Simulation summary

compound, symmetry, theory, lowest optical phonon at the zone centre (negative if imaginary) [cm⁻¹]
tetragonal MgWRu2, #123, PET-OMat-S (machine-learned potential), 88.80